Simulation summary

In2Ga2AsSb3 (Cm, no. 8), at p = 3 GPa / PET-MAD-S 1.6 (machine-learned potential) / lowest optical phonon at the zone centre (negative if imaginary) 37.98 cm⁻¹
1T-HfSe2 (P-3m1) / r2SCAN+D3(BJ) / lowest optical phonon at the zone centre (negative if imaginary) 105.8 cm⁻¹